compound; method; radius of the largest interstitial hole, to the nearest nucleus [Å]
hcp Hf (30-34)[1-210] symmetric tilt grain boundary; DFT-r2SCAN; 2.24